Calculated properties

MACE-MPA-0 (machine-learned potential) gives GeO2 in P-3m1 (remark: doubtful: it includes the strain energy of another functional's geometry) an energy relative to the rutile structure of 118.1 meV/atom. GFN1-xTB (tight binding) predicts that TiO₂ (titanium dioxide) in P3₁21, trigonal has an energy relative to the rutile structure of 120.1 meV/atom. r²SCAN gives γ-magnesium hydride in Pbcn, orthorhombic an energy relative to the rutile structure of 2.15 meV/atom. GGA-PBE predicts that HfO₂ (hafnium oxide) in P6₂22, hexagonal has an energy relative to the rutile structure of 251.2 meV/atom. SevenNet-l3i5 (machine-learned potential) predicts that PtO₂ (platinum dioxide) in Fm3̄m, cubic has an energy relative to the rutile structure of 377.3 meV/atom.